SiO$_{2}$(101) [P4$_{1}$2$_{1}$2] deposited on palmierite-type Ba$_{3}$P$_{2}$O$_{8}$(0001) was studied in r²SCAN+rVV10 with HSE06 band edges, where its valence offset (film less substrate) equals -3.46 eV and its conduction offset (film less substrate) equals -2.96 eV.

Within r²SCAN+rVV10 with HSE06 band edges, cubic ZnTe(111)A deposited on rhombohedral Sb$_{2}$Te$_{3}$(0001), fit 2 is found to have a valence offset (film less substrate) of 0.270 eV and a conduction offset (film less substrate) of 2.09 eV.